Computed values

compound	case	functional	mean Bader charge per added chlorine atom bonded to 1 Zr [e]	mean bonded Cl-Zr interatomic distance, added Cl attached to 1 Zr [Å]
initially unpassivated ZrN(100) with chlorine adsorbed to an areal density of 2.4 atoms/nm²	0.84 nm^2 surface supercell	r2SCAN+rVV10	-0.73	2.451